At the r2SCAN on HSE06 geometries level, the Hᵢ-Ti_Al complex in wurtzite AlN in No. 186 (charge +1, spin 1/2, about Cs symmetry, nucleus: Al with 4 N at 1.88 to 1.90 Å, 3.21 Å from the atom with the most spin) (remark: this charge is never the stable one; the isotropic part lacks core polarization) shows an a_iso(²⁷Al) of 18.3 MHz and a b(²⁷Al) = (A_∥ − A_iso)/2 of 1.38 MHz.
According to DD-PBE0 on HSE06 geometries, the F_O-Ca_Al complex in α-Al₂O₃ (charge -1, spin 1/2, about C1 symmetry, nucleus: Al with 5 O at 1.83 to 2.03 Å, with the most spin) (remark: this charge is never the stable one; the isotropic part lacks core polarization) has an a_iso(²⁷Al) of 768 MHz and a b(²⁷Al) = (A_∥ − A_iso)/2 of 30.5 MHz.